HSE06 hybrid DFT gives a neutral Sn-on-Se antisite (Sn_Se) (next to 3 Ge and 3 Sn) in Sn3Ge4Se2Te5 (space group #8) (cell size N_atoms = 42) a calculated HOMO-LUMO gap of 0.000 eV.